Computed values

Task: estimate the r2SCAN result for a (100)-oriented NiMoSrP2 surface (space group I-4m2) (7.8 Å film).
Answer: density of states within about 0.2 eV of the Fermi level 0.507 states/eV per atom

Q: What does LDA give for the (110) surface of W4Mo5 (space group I4/mmm) (20.0 Å film) (remark: doubtful: it includes the strain energy of another functional's geometry)?
A: The surface energy is 3.4 J/m2.